CuCoGaO₄ (space group Imma), Pb incorporated on the Co sublattice, sublattice concentration 1/4 by DFT-r2SCAN (remark: not the ground state; doubtful) => density of states within about 0.4 eV of the Fermi level 0.278 states/eV per atom, spin polarisation near the Fermi level -83.93 %, net spin moment of the cell 15.07 μB
Mg₃WPt₁₂ (space group P4/mmm), Sn incorporated on the Mg sublattice (site 1 of 2), sublattice concentration 1/6 by DFT-r2SCAN => density of states within about 0.4 eV of the Fermi level 0.603 states/eV per atom
V₈W₅ (space group R-3m), neutral vacancy on the vanadium sublattice (14-fold site), 52-atom supercell by DFT-PBEsol => density of states within about 0.4 eV of the Fermi level 0.911 states/eV per atom
Au₃AgZn₄ (space group R-3m), neutral vacancy on the Au sublattice (14-fold site), 32-atom supercell by WC => density of states within about 0.4 eV of the Fermi level 0.246 states/eV per atom
ScAg₅ (space group P4/mmm), Zn incorporated on the Ag sublattice (next to 9 Ag and 1 Sc), sublattice concentration 1/20 by MS-PBEl => density of states within about 0.4 eV of the Fermi level 0.402 states/eV per atom
ordered CuIn₁.₅Ga₀.₅ (space group P-4m2), neutral vacancy on the In sublattice (site 2 of 3), 24-atom supercell by DFT-PBEsol => density of states within about 0.4 eV of the Fermi level 0.367 states/eV per atom
Fe₄Ir₃Ni (space group C2/m) by DFT-HSE06 (remark: not the ground state) => density of states within about 0.4 eV of the Fermi level 0.421 states/eV per atom, spin polarisation near the Fermi level -32.77 %, largest spin moment on one atom 3.401 μB
ordered Hf₀.₅Ti₀.₅N (space group C2/m) by DFT-r2SCAN => density of states within about 0.4 eV of the Fermi level 0.379 states/eV per atom